First-principles data

Compound & Symmetry & Case & Functional & Result \\
\hline
LiIrPd3Zn3 & Cmme & (001) surface & RPBE & energy of carbon adsorption with the revised Perdew–Burke–Ernzerhof (RPBE) functional 2.70 eV \\
(0001)-oriented Ag₁₄Ge₁₆Ni₄₅ surface & P-3 & slab: large & RPBE & energy of carbon adsorption with the revised Perdew–Burke–Ernzerhof (RPBE) functional 4.92 eV; ΔE_CH₃* (RPBE) 1.22 eV; relative adsorption energy Ead(C) − Ead(CH₃) at the RPBE level 3.70 eV \\